DFT results

crystal, system, theory, result
an isolated pair of neutral Nb and Tl atoms, lowest electronic state found, scalar-relativistic r²SCAN, ε_HOMO(R = 0.8 Å) -4.40 eV; ε_HOMO(R = 0.9 Å) -4.30 eV; ε_HOMO(R = 1 Å) -3.76 eV; ε_HOMO(R = 1.1 Å) -3.72 eV; ε_HOMO(R = 1.2 Å) -3.74 eV; ε_HOMO(R = 1.3 Å) -4.42 eV
an isolated pair of neutral Be and Ru atoms, lowest electronic state found, scalar-relativistic r²SCAN, ε_HOMO(R = 0.125 Å) -5.28 eV; ε_HOMO(R = 0.15 Å) -5.32 eV; ε_HOMO(R = 0.2 Å) -5.37 eV; ε_HOMO(R = 0.25 Å) -5.33 eV; ε_HOMO(R = 0.3 Å) -5.25 eV; ε_HOMO(R = 0.35 Å) -5.35 eV
isolated system of one neutral strontium atom and one neutral ruthenium atom, energetically lowest electronic state obtained, scalar-relativistic r²SCAN, ε_HOMO(R = 1.4 Å) -4.36 eV; ε_HOMO(R = 1.5 Å) -3.68 eV; ε_HOMO(R = 1.6 Å) -3.16 eV; ε_HOMO(R = 1.8 Å) -2.47 eV; ε_HOMO(R = 2 Å) -3.37 eV; ε_HOMO(R = 2.2 Å) -3.54 eV
an isolated pair of neutral He and Ar atoms, lowest electronic state found, scalar-relativistic r²SCAN, ε_HOMO(R = 0.25 Å) -2.42 eV; ε_HOMO(R = 0.3 Å) -3.21 eV; ε_HOMO(R = 0.35 Å) -3.72 eV; ε_HOMO(R = 0.4 Å) -3.88 eV; ε_HOMO(R = 0.45 Å) -3.86 eV; ε_HOMO(R = 0.5 Å) -3.77 eV